First-principles data

formula & space group & system & functional & result \\
\hline
La8CrV7O32 & P1 & (111) surface & r²SCAN & specific surface energy 0.6 J m-2 \\
CrB-type HfAl & Cmcm & - & r²SCAN & cell volume per atom 19 Å³ per atom \\
lead orthophosphate (Pb$_3$(PO$_4$)$_2$) & C2/c & (100) surface & DD-RSH-CAM, as a correction to r²SCAN & DD-RSH-CAM electron affinity 1.14 eV; DD-RSH-CAM ionization energy (IE) of the lowest-energy facet 7.06 eV \\
Pd6Au5As & Immm & - & r²SCAN & net magnetic moment μ 0.0 μB/atom \\